Compound, System, Functional, Remark, S incorporation energy referenced to gaseous H₂S minus H₂ (negative means exothermic) [eV], Energy relative to adsorbed S [eV]
S in a subsurface interstitial site of stepped Ru(101̄5), "1.0 × 10¹⁴ S atoms/cm², most stable position in the 2.15–4.3 Å depth range", r²SCAN+rVV10 on rescaled rev-vdW-DF2 geometries, "the same calculation in rev-vdW-DF2 missed its lab check on pure metals; a host atom moved far off its site; metastable, as a structure with a displaced host atom lies over 1 eV lower", 3.71, 6.71